{"compound": "GeP₄Pb₂Sn", "space_group": "I4̄, No. 82", "method": "r2SCAN", "lowest Γ-point phonon frequency excluding acoustic modes (imaginary reported as negative) [cm-1]": 42.36}
{"compound": "Cd₃Te₇Zn₄", "space_group": "R3m, No. 160", "method": "PET-OMat-S (machine-learned potential)", "lowest Γ-point phonon frequency excluding acoustic modes (imaginary reported as negative) [cm-1]": 18.92, "lattice thermal conductivity at 300 K, averaged over x, y and z [W/m-K]": 3.697, "lattice thermal conductivity perpendicular to the c axis at 300 K [W/m-K]": 3.907, "c-axis lattice thermal conductivity at 300 K [W/m-K]": 3.278, "directionally averaged lattice thermal conductivity at 300 K without isotope scattering [W/m-K]": 3.763}
{"compound": "AsGa₃In₂P₄", "space_group": "Imm2, No. 44", "method": "PBEsol", "lowest Γ-point phonon frequency excluding acoustic modes (imaginary reported as negative) [cm-1]": 50.76, "lattice thermal conductivity at 300 K, averaged over x, y and z [W/m-K]": 23.18, "directionally averaged lattice thermal conductivity at 300 K without isotope scattering [W/m-K]": 23.60}
{"compound": "Be₂Li₃NaS₄", "space_group": "Cm, No. 8", "system": "external pressure of 4 GPa", "method": "PBEsol", "lowest Γ-point phonon frequency excluding acoustic modes (imaginary reported as negative) [cm-1]": 140.4}
{"compound": "Ag₂BaS₂", "space_group": "P3̄m1, No. 164", "method": "r2SCAN", "lowest Γ-point phonon frequency excluding acoustic modes (imaginary reported as negative) [cm-1]": 51.92}
{"compound": "AlFe₆GaSi₄", "space_group": "I4/mmm, No. 139", "system": "+3% axial strain in the [001] direction", "method": "PET-MAD-S 1.6 (machine-learned potential)", "lowest Γ-point phonon frequency excluding acoustic modes (imaginary reported as negative) [cm-1]": 160.2}
{"compound": "Pb2Sb2O4BrCl", "space_group": "Amm2", "system": "+1.6% uniaxial strain along [001]", "method": "r2SCAN", "lowest Γ-point phonon frequency excluding acoustic modes (imaginary reported as negative) [cm-1]": 56.02, "mean electronic dielectric constant ε∞": 5.297, "n∞ (orientational average)": 2.301}
{"compound": "AlCu₂GaS₄", "space_group": "I4̄2m, No. 121", "method": "PET-OMAD-S (machine-learned potential)", "lowest Γ-point phonon frequency excluding acoustic modes (imaginary reported as negative) [cm-1]": 86.14, "lattice thermal conductivity at 300 K, averaged over x, y and z [W/m-K]": 8.345, "lattice thermal conductivity perpendicular to the c axis at 300 K [W/m-K]": 8.631, "c-axis lattice thermal conductivity at 300 K [W/m-K]": 7.773, "directionally averaged lattice thermal conductivity at 300 K without isotope scattering [W/m-K]": 8.413}
{"compound": "WIrTiAl", "space_group": "F-43m", "method": "optB88-vdW", "lowest Γ-point phonon frequency excluding acoustic modes (imaginary reported as negative) [cm-1]": 89.09}
{"compound": "BLaN₂", "space_group": "R3̄m, No. 166", "system": "biaxially strained by -1.5% in the (101̄0) plane", "method": "r2SCAN", "lowest Γ-point phonon frequency excluding acoustic modes (imaginary reported as negative) [cm-1]": 206.2, "lattice thermal conductivity at 300 K, averaged over x, y and z [W/m-K]": 16.60, "lattice thermal conductivity perpendicular to the c axis at 300 K [W/m-K]": 16.78, "c-axis lattice thermal conductivity at 300 K [W/m-K]": 16.23, "directionally averaged lattice thermal conductivity at 300 K without isotope scattering [W/m-K]": 16.67}
{"compound": "S₂Se₂Sn₅Te", "space_group": "R3m, No. 160", "system": "biaxially strained by -1.2% in the (101̄0) plane", "method": "PBEsol", "lowest Γ-point phonon frequency excluding acoustic modes (imaginary reported as negative) [cm-1]": 19.96}
{"compound": "TiW", "space_group": "Fd-3m", "system": "on the lattice of VW", "method": "r2SCAN", "lowest Γ-point phonon frequency excluding acoustic modes (imaginary reported as negative) [cm-1]": 178.1}
{"compound": "BaPt3Cu2", "space_group": "P6/mmm", "method": "MACE-MPA-0 (machine-learned potential)", "lowest Γ-point phonon frequency excluding acoustic modes (imaginary reported as negative) [cm-1]": 74.57}
{"compound": "AlN₅Sc₂Y₂", "space_group": "R3m, No. 160", "system": "-1% axial strain in the [11̄00] direction", "method": "PBEsol", "lowest Γ-point phonon frequency excluding acoustic modes (imaginary reported as negative) [cm-1]": 103.2}
{"compound": "Ra2SrBr6", "space_group": "P-62m", "method": "PBEsol", "lowest Γ-point phonon frequency excluding acoustic modes (imaginary reported as negative) [cm-1]": 43.59, "mean electronic dielectric constant ε∞": 3.864, "n∞ (orientational average)": 1.966, "extraordinary minus ordinary refractive index": -0.038}
{"compound": "titanium tritelluride", "space_group": "Cmcm, No. 63", "method": "LDA", "lowest Γ-point phonon frequency excluding acoustic modes (imaginary reported as negative) [cm-1]": 34.15}
{"compound": "S₃Se₃Sn₂Zr", "space_group": "P3m1, No. 156", "method": "rVV10", "lowest Γ-point phonon frequency excluding acoustic modes (imaginary reported as negative) [cm-1]": 21.62}
{"compound": "LaCoSi2", "space_group": "Cmcm", "method": "r2SCAN", "lowest Γ-point phonon frequency excluding acoustic modes (imaginary reported as negative) [cm-1]": 107.5}
{"compound": "SiTi₃Zn₂", "space_group": "P4/mmm, No. 123", "method": "HSE06", "lowest Γ-point phonon frequency excluding acoustic modes (imaginary reported as negative) [cm-1]": 108.9}
{"compound": "MoTa₄Ti", "space_group": "C2/m, No. 12", "system": "+0.75% axial strain in the [100] direction", "method": "r2SCAN", "lowest Γ-point phonon frequency excluding acoustic modes (imaginary reported as negative) [cm-1]": 102.1}
{"compound": "CdTe₄Zn₃", "space_group": "R3m, No. 160", "system": "+4.5% axial strain in the [112̄0] direction", "method": "r2SCAN", "lowest Γ-point phonon frequency excluding acoustic modes (imaginary reported as negative) [cm-1]": 28.18}
{"compound": "ZrSn2Ga", "space_group": "I4/mmm", "method": "HSEsol", "lowest Γ-point phonon frequency excluding acoustic modes (imaginary reported as negative) [cm-1]": 76.30}
{"compound": "Si₉Sn", "space_group": "I4̄, No. 82", "system": "in the unit cell of GeSi₉", "method": "PBEsol", "lowest Γ-point phonon frequency excluding acoustic modes (imaginary reported as negative) [cm-1]": 117.4}
{"compound": "Cs₂F₅MoO", "space_group": "I4mm, No. 107", "system": "biaxially strained by -2.4% in the (001) plane", "method": "PBEsol", "lowest Γ-point phonon frequency excluding acoustic modes (imaginary reported as negative) [cm-1]": 43.59}
{"compound": "BiCs₂LaS₄", "space_group": "P2/m, No. 10", "system": "in the unit cell of Rb₂LaBiS₄", "method": "PBEsol", "lowest Γ-point phonon frequency excluding acoustic modes (imaginary reported as negative) [cm-1]": 41.84, "mean electronic dielectric constant ε∞": 6.436, "n∞ (orientational average)": 2.537}
{"compound": "YWN3", "space_group": "Pmc21", "method": "PBEsol", "lowest Γ-point phonon frequency excluding acoustic modes (imaginary reported as negative) [cm-1]": 86.30, "mean electronic dielectric constant ε∞": 9.446, "n∞ (orientational average)": 3.074}
{"compound": "AlGa₅N₆", "space_group": "P3m1, No. 156", "method": "PBEsol", "lowest Γ-point phonon frequency excluding acoustic modes (imaginary reported as negative) [cm-1]": 77.78, "lattice thermal conductivity at 300 K, averaged over x, y and z [W/m-K]": 145.4, "lattice thermal conductivity perpendicular to the c axis at 300 K [W/m-K]": 170.5, "directionally averaged lattice thermal conductivity at 300 K without isotope scattering [W/m-K]": 163.8}
{"compound": "Ag₄KRb₃Se₄", "space_group": "I4mm, No. 107", "method": "PBEsol", "lowest Γ-point phonon frequency excluding acoustic modes (imaginary reported as negative) [cm-1]": 30.92}
{"compound": "Ag₂MgSnTe₄", "space_group": "I4̄, No. 82", "method": "r2SCAN", "lowest Γ-point phonon frequency excluding acoustic modes (imaginary reported as negative) [cm-1]": 27.98}
{"compound": "AgAsNa₂O₄", "space_group": "I4̄, No. 82", "method": "PBEsol", "lowest Γ-point phonon frequency excluding acoustic modes (imaginary reported as negative) [cm-1]": -38.17, "mean electronic dielectric constant ε∞": 3.404, "n∞ (orientational average)": 1.845, "extraordinary minus ordinary refractive index": -0.049}
{"compound": "Ge₂SiSn", "space_group": "P3m1, No. 156", "system": "+3% axial strain in the [11̄00] direction", "method": "PET-OMat-S (machine-learned potential)", "lowest Γ-point phonon frequency excluding acoustic modes (imaginary reported as negative) [cm-1]": 31.74}
{"compound": "Ga₂NiRh₃", "space_group": "P3̄m1, No. 164", "system": "sheared by +1.5% between the [0001] and [112̄0] axes", "method": "PBEsol", "lowest Γ-point phonon frequency excluding acoustic modes (imaginary reported as negative) [cm-1]": 102.0}